Calculated properties

Formula  Symmetry  Functional  Average Fermi velocity [10⁵ m/s]
TaCo2Ag  P4/mmm  DFT (PBE)  4.217